Calculated properties

PBEsol ΔSCF on r2SCAN+rVV10 geometries predicts that a surface Ge atom (bonded to 3 Ge, and to Hf of the adsorbate; 0.2 Å below the adsorbate-free surface's top heavy atom; one of 2 alike) beside the adsorbed product of the step Hf(NEtMe)4 → Hf(NEtMe)3* + NEtMe* on clean (100) surface of germanium with p(2×2) ordering of buckled dimers (coverage 0.78 per nm²) (remark: its lab check passed, but had no case like this; a 3p hole stands in for the 3d one; the product may have lower forms) has a Ge 3d5/2 binding energy (referenced to the vacuum level of the adsorbate-free surface, calibrated to one measured line) of 33.43 eV and a Ge 3d5/2 chemical shift referenced to the substrate's own Ge 3d5/2 line of -0.39 eV. PBEsol ΔSCF on r2SCAN+rVV10 geometries gives a surface Ge atom (bonded to 2 Si and Ge, and to Si of the adsorbate; 0.5 Å below the adsorbate-free surface's top heavy atom) beside reacted SiH2I2 (split into H2ISi (on Ge and Si) and I (on Si)) on bare Si0.5Ge0.5(100), with buckled dimers (p(2×2)) (coverage 0.82 per nm²) (remark: its lab check passed, but had no case like this; one random arrangement of the alloy; a 3p hole stands in for the 3d one; other products may be lower) a Ge 3d5/2 binding energy (referenced to the vacuum level of the adsorbate-free surface, calibrated to one measured line) of 34.21 eV and a Ge 3d5/2 chemical shift referenced to the substrate's own Ge 3d5/2 line of 0.29 eV.